Simulation summary

With DFT (LDA), we obtain for a neutral N vacancy (next to 2 Al and 4 Ga) in GaAlN2 (P4/mmm) (under +0.8% of biaxial strain in the (001) plane, 32-atom cell, from the pure elements) (remark: doubtful: it includes the strain energy of another functional's geometry) a formation energy E_f of 3.97 eV.